DFT results

DFT-PBEsol gives Co at an interstitial site in α-Al2O3 (q = +1, 2 unpaired spins) an on-site IFC of Co (softest axis) of 14.5 eV/Å², an intermediate principal on-site spring constant k_mid of cobalt of 14.5 eV/Å² and an on-site force constant of Co along the stiffest direction of 23.9 eV/Å².